Crystal & Symmetry & System & Functional & Remark & Result & experiment \\
\hline
Nb$_3$TiC$_2$Sn$_2$ & P3m1 & - & PET-OMAD-S (machine-learned potential) & without LO-TO splitting & maximum zone-center phonon frequency (no LO-TO splitting) 632 1/cm & - \\
cobalt pyrophosphate & C2/m & spins up-up-down & DFT-PBEsol & - & largest local magnetic moment (spin contribution) 2.607 μB; energy referenced to the solution from a parallel initial spin alignment -4.538 meV per Co atom & - \\
B2 CoFe & Pm-3m & +4.5% biaxial strain in the (110) plane & BEEF-vdW & - & density of states N(E) averaged over approximately E$_F$ ± 0.2 eV 0.735 states/eV per atom; average Fermi velocity 3.846 10⁵ m/s; spin polarisation near the Fermi level -60.06 %; largest local magnetic moment (spin contribution) 2.866 μB; spin-orbit-induced magnetic anisotropy energy (positive for an easy axis) -0.059 meV atom⁻¹; K$_{MCA}$ (> 0 for an easy axis) -0.776 MJ/m³ & unstrained Fe0.5Co0.5 (alloy): magnetic anisotropy constant -0.0068 MJ/m³ (293 K, K1); unstrained CoFe (CuZn type, Pm-3m): ordered moment 3 μB (for Fe, ordered state) \\
Li2SiO3 & Cmc21 & - & HSE06@PBE & - & theoretical E$_g$ (direct) 7.408 eV & - \\